Calculated properties

1. NbAl3 (niobium trialuminide) (I4/mmm, no. 139), D022 structure, uniaxial tension along [001] at a constant hydrostatic pressure of 8 GPa, all other stress components relaxed, stress and strain measured from the hydrostatic state: DFT (r2SCAN) transverse strain ε_[100] under an applied tensile strain of 15% -1.5 %, transverse strain ε_[100] under an applied tensile strain of 17.5% -1.6 %
2. abstraction saddle point of the gas-phase reaction RuF5 + CH3 → RuF4 + CH3F, quintet path: ωB97X-D3(BJ) magnitude of the imaginary wavenumber 613 1/cm, length of the additional Ru-C bond between the two reactants 2.47 Å, Mayer bond index of the additional Ru–C bond joining the two reactants 0.42, total Hirshfeld charge of the reactant 1 fragment -0.34 e, α minus β electron population on the first reactant's atoms 3.77
3. Pd(111) (clean surface), ordered monolayer of the amine C6H7N (R-NH2 → RNH2*, R = phenyl), coverage 5.09 molecules nm⁻², 2 per surface cell: rev-vdW-DF2 (remark: not checked against measurements; r2SCAN+rVV10's magnetism here may be an artefact; not every molecule is bonded to the surface; without spin, though the layer may be magnetic) energy of reaction per attached molecule starting from the unfunctionalised substrate and the gas (negative if downhill) -0.98 eV, ΔE_rxn per unit area (vs uncoated surface + gas, negative if exothermic) -5.0 eV/nm²
4. diamond cubic silicon, (S_Si + S_Si) complex, charge +1, spin 1/2, about D3d symmetry, nucleus: S with 3 Si at 2.29 to 2.30 Å, part of the defect, 2.29 Å from the atom with the most spin, mean of 2 alike: DD-PBE0 on HSE06 geometries (remark: probably depends on the cell's size; sensitive to the k-mesh) e²Qq/h of ³³S 28.0 MHz, spin-up minus spin-down electron count in the atom's Voronoi cell 0.022 electrons
5. protolysis reaction Ti(CH3)Cl3(g) + HN(CH3)2(g) → Ti(N(CH3)2)Cl3(g) + CH4(g): ωB97M-V//ωB97X-D3(BJ) (remark: this method missed its lab check on activation energies) enthalpic barrier at 298 K from infinitely separated reactants along the singlet reaction path 59.1 kJ mol⁻¹
6. α-cristobalite SiO2(101) with 4.9 single silanols per nm², reaction O-H* + AlBr3 → O-AlBr2* + HBr (first ligand exchange), 1.63 nm² cell: r²SCAN+rVV10 post-step minus pre-step surface dipole moment per cell (outward positive, any released gas excluded) -0.33 e Å
7. RuSi (Pm-3m), dissolved Cr, rich limits set by the pure elements or spontaneous vacancies, ignoring other compounds: PBEsol on r²SCAN geometries (remark: not checked against measurements; this route is in doubt) equilibrium interstitial diffusion activation energy Q in the Ru-rich limit, measured from its lowest-energy site 6.54 eV, equilibrium interstitial diffusion activation energy Q in the Si-rich limit, measured from its lowest-energy site 7.47 eV
8. Si0.5Ge0.5(100)-(2×1) with the dangling bond of every dimer atom saturated by one Cl, surface Cl atom (bonded to Al of the adsorbate; 0.4 Å below the adsorbate-free surface's top heavy atom) beside reacted AlMe2Cl (split into CH3AlCl2 (with Cl from the slab, on Cl) and CH3 (on Si)), 0.82 nm⁻² coverage: r²SCAN+rVV10 (remark: one random arrangement of the alloy; other products may be lower) distance from surface Cl to the bonded Al atom of the adsorbate 2.17 Å
9. amorphous oxide of In and Zn in the atomic ratio 1:3, Zn atom (bonded to 4 O; 3.55 Å from the defect) at an O vacancy holding one H (charge +1; as H on metal; the missing O was bonded to 2 In and 2 Zn; nearest metals Zn at 1.9 Å, Zn at 2.2 Å, In at 2.4 Å, In at 2.4 Å and Zn at 3.1 Å): DFT (r2SCAN) (remark: not checked against measurements; a learned potential made the glass; without the cell's charged background, about 0.2 eV higher per unit of positive charge; with the core hole its sign may differ) initial-state Zn 1s binding energy relative to the average for zinc in the defect-free film -0.16 eV, change in the atom's initial-state Zn 1s binding energy on introducing the defect 0.02 eV
10. amorphous oxide of Ga and Zn in the atomic ratio 1:1, O atom (bonded to 1 Ga and 3 Zn at 1.92 to 2.00 Å), sample 3, generated by quenching, no defect introduced: HSE06 on r²SCAN geometries (remark: such values missed their lab check; a learned potential made the glass) ¹⁷O C_Q -1.94 MHz
11. wurtzite aluminum nitride, (Zr_Al + H_i) complex, charge -1, spin 1/2, about Cs symmetry, nucleus: Zr with 1 H at 1.85 Å and 5 N at 2.09 to 2.81 Å, part of the defect and with the most spin: hybrid DFT (HSE06) (remark: hardly checked against measurements for such a metal; much of the isotropic part may be the PAW potential's error; the isotropic part is numerically unsure by about 3 MHz; the orbital term is left out, and may be large; the isotropic part lacks core polarization) zirconium-91 principal hyperfine coupling (smallest in magnitude) 39.7 MHz, intermediate-magnitude principal value of the ⁹¹Zr hyperfine tensor 72.3 MHz, largest-magnitude principal value of the ⁹¹Zr hyperfine tensor 93.9 MHz
12. magnesium aluminate spinel, Ta_Mg defect: hybrid DFT (HSE06) closest tantalum–oxygen distance, charge state +3 1.84 Å, Ta displacement from the ideal lattice site, charge state +3 0.00 Å, closest tantalum–oxygen distance, charge state +2 1.92 Å, Ta displacement from the ideal lattice site, charge state +2 0.01 Å, closest tantalum–oxygen distance, charge state +1 2.00 Å, Ta displacement from the ideal lattice site, charge state +1 0.01 Å
13. interstitial W solute atom in hydrogenated amorphous silicon carbonitride SiCN:H (39% H), lowest-energy site per supercell, averaged over supercells: DFT (r2SCAN) (remark: not checked against measurements; the glass is a bond-switching model) ε(2+/+) − Ev 0.54 eV, ε(+/0) − Ev 0.93 eV
14. bare (111)-oriented Rh, band of the skeletal bend at CH bonded to two C and Rh (mixed with the skeletal bend at Rh bonded to two C and 9 Rh; bend of CH bonded to two C and Rh; the highest in wavenumber of 3 such; one mode per cell) at the reacting site after the step RuCp2 → Ru(C5H5)* + C5H5*, computational cell 1.0 nm² in area: rev-vdW-DF2 (remark: not checked against measurements; the product may have lower forms) absolute IR intensity A per cell (E-field perpendicular to the surface) 0.0 km/mol
15. pseudomorphic Al0.25Ga0.75N on GaN(0001), Ga atom (bonded to 3 N at 1.86 to 1.87 Å; 2.4 Å from the defect's centre; 0.8 Å into the Al0.25Ga0.75N from the interface at the N face (000-1) of GaN) at an N vacancy (charge +3; 1.6 Å into the Al0.25Ga0.75N from the interface at the N face (000-1) of GaN) in a stack: HSE06 ΔSCF (remark: atoms' shifts narrowly missed their lab check; one small model of the interface; the alloy is an ordered stand-in; includes this model's interface dipole) Ga 2p core-level shift relative to the mean binding energy inside defect-free GaN 1.95 eV
16. antipolar orthorhombic (Pbca) ZrO2 with N on 3.12% of the anion sites and compensating vacancies on 1.56% of the O sites, clamped to the polar phase's (001) plane at +2% biaxial strain, in its own lowest orientation, Zr32O61N2 cell: r²SCAN+rVV10 mean Bader charge on Zr atoms 2.67 e, mean Bader charge on O atoms -1.35 e, mean Bader charge on N atoms -1.68 e
17. reaction Ir(Me-amd)(CO)2* → Ir(Me-amd)(CO)* + CO* on Ir(111) precovered with 7.4 Si per nm², 1.61 nm² cell, Me-amd: N,N'-dimethylacetamidinate: rev-vdW-DF2 (remark: this method missed its lab check on clean surfaces' barriers; the surface itself rearranges; the barrier may be far too high, as the path may not begin at the reactant's lowest pose) transition-state energy relative to the adsorbed reactant 1.81 eV
18. non-crystalline SiO2 layer over a non-crystalline InGaZnO4 underlayer, Ga atom (bonded to 5 O at 1.87 to 2.07 Å; bonded to the added O; 2.9 Å into the amorphous InGaZnO4 from the interface) at interstitial O (charge -2; 4.4 Å into the amorphous InGaZnO4 from the interface) in a stack: PBEsol ΔSCF on HSE06 geometries (remark: atoms' shifts narrowly missed their lab check; one small model of the interface; atoms move off their sites) Ga 2p BE shift (reference: mean peak position inside the amorphous InGaZnO4, defect absent) -0.86 eV, initial-state Ga 2p CLS vs. the mean line of the defect-free a-InGaZnO4 interior -0.94 eV, total minus initial-state Ga 2p BE shift, both measured from the mean line inside the amorphous InGaZnO4 with the defect absent 0.08 eV
19. amorphous oxide of In and Ga in the atomic ratio 3:1, O atom (neighbours Ga at 1.93 Å (which has 4 O), In at 2.11 Å (5 O), In at 2.21 Å (6 O), In at 2.24 Å (6 O)), melt-quench model no. 5, without defects, 1 eV smearing, energy calibration from the experimental ZnO peak position: LAK with a full core hole on r²SCAN geometries (remark: not checked against measurements; a learned potential made the glass) O K-edge XAS peak cross-section (1st of 2 peaks) 1.13 Mb, oxygen K-edge photoabsorption cross section at peak 2 of 2 0.88 Mb
20. LaF3(0001), ligand transfer F* + CF3COOH → CF3COO* + HF, which hands CF3COO to a top La atom (originally bonded to 9 F), 1.33 nm² cell: rev-vdW-DF2//r²SCAN+rVV10 (remark: not checked against measurements) ΔE_ads before reaction (negative if bound) -0.92 eV, reaction energy ΔE = E(separated products) − E(separated reactants) -0.15 eV, reaction energy to the adsorbed products, referenced to the separated reactants, excluding desorption -0.77 eV, energy change on desorption of the gaseous product 0.62 eV
21. oxygen vacancy (V_O) in the vicinity of the HfSiO4/Si(001) interface, depth 7.1 Å in a-HfSiO4 from interface 1, top Si(001) face/HfSiO4, site bound to 1 Si and 2 Hf: hybrid DFT (HSE06) (remark: one site in one model; a nearby site is lower; a lower state of another sort isn't counted; not converged with the cell's size; a lower structure may be missing; this method missed its lab check) Et − Ev (+2/0), Si 1.02 eV, CTL (+2/0) depth below the Si CBM 0.10 eV, trap energy ET − EV for the +2/0 transition, with respect to the a-HfSiO4 valence band 3.96 eV, (+2/0) charge transition level below the CBM of amorphous HfSiO4 1.94 eV
22. Ni(111) (clean surface), ordered monolayer of the alkyne C8H6 (R-C≡CH → RCC* + ½ H2, R = phenyl), coverage 4.81 molecules nm⁻², 2 per surface cell: BEEF-vdW on rev-vdW-DF2 geometries (remark: not checked against measurements) energy of reaction per attached molecule starting from the unfunctionalised substrate and the gas (negative if downhill) -1.33 eV, work function of the surface without the monolayer 5.28 eV
23. Ru(0001) with a quarter monolayer of atomic oxygen adsorbed at hcp hollows in a (2×2) arrangement, surface O atom (bonded to 2 Ru, and to Ti of the adsorbate; 0.4 Å above the adsorbate-free surface's top heavy atom) beside intact adsorbed TiF4, 0.99 nm⁻² coverage: r²SCAN ΔSCF on r²SCAN+rVV10 geometries (remark: its lab check passed, but had no case like this; a bond of the surface opens) BE(O 1s) relative to the Fermi edge with single-line experimental calibration 530.04 eV
24. clean InP(110), reaction Zn(C2H5)2(g) → ZnC2H5* + C2H5* (dissociative adsorption; ZnC2H5 goes to the P atom and C2H5 to the In atom) at two bonded surface atoms (bare In and bare P), 1.47 nm² cell: r²SCAN+rVV10 (remark: charges from the smooth valence density) q_Bader of the atoms that came from the gas, at the transition state 0.05 e, total atomic charge from Bader analysis of the atoms that came from the gas, products adsorbed -0.01 e